Relaxed structures from a DFT study of the aqueous cleavage of the Ge-O bond of GeH3-OH by water; 3 further explicit waters

They can include metastable forms and fragments. Learned potentials proposed many of the starting structures.

The reactants' complex (1 Ge, 12 H and 5 O atoms, singlet), relaxed in B3LYP-D4 in a continuum of water:
18
pbc="F F F"
Ge -1.103 -1.33 1.539
O -1.728 -0.056 0.39
O 2.064 1.112 0.441
O -0.962 -0.628 -2.168
O 1.731 -0.424 -1.797
O -0.394 2.277 0.692
H 0.407 -1.497 1.299
H -1.867 -2.636 1.262
H -1.414 -0.754 2.926
H -1.503 -0.288 -0.548
H -0.594 2.638 1.569
H 2.166 0.517 1.2
H -1.147 -1.546 -2.416
H 0.025 -0.576 -2.083
H 1.875 0.143 -0.996
H 2.195 0.031 -2.516
H -0.946 1.453 0.616
H 1.195 1.565 0.59

The products' complex (1 Ge, 12 H and 5 O atoms, singlet), relaxed in B3LYP-D4 in a continuum of water:
18
pbc="F F F"
Ge -1.652 1.602 -0.219
O 2.09 1.218 -0.403
O -0.303 -2.103 1.09
O 1.797 -0.466 1.72
O -0.54 -1.73 -1.605
O -0.433 0.965 -1.419
H -1.409 0.909 1.133
H -3.003 1.221 -0.836
H -1.463 3.125 -0.114
H 0.492 1.103 -1.086
H -1.1 -1.723 1.491
H 1.048 -1.081 1.506
H 2.56 -1.042 1.876
H 2.032 0.624 0.389
H -0.442 -2.007 0.113
H -1.395 -1.982 -1.985
H -0.535 -0.735 -1.608
H 2.256 2.103 -0.045

An intermediate (1 Ge, 12 H and 5 O atoms, singlet), relaxed in B3LYP-D4 in a continuum of water:
18
pbc="F F F"
Ge 1.089 -0.909 1.023
O 0.04 -0.674 -0.605
O -2.179 1.858 -1.773
O 2.376 -1.285 3.1
O 0.317 1.515 -1.895
O -2.458 -0.207 -0.358
H 0.722 0.371 1.769
H 2.455 -0.971 0.349
H 0.441 -2.212 1.473
H 0.264 0.174 -1.149
H -2.414 0.674 -0.942
H -2.411 2.663 -1.287
H 2.879 -2.116 3.064
H 3.049 -0.598 3.237
H 0.558 1.408 -2.827
H -0.718 1.725 -1.88
H -0.98 -0.594 -0.461
H -3.03 -0.823 -0.839
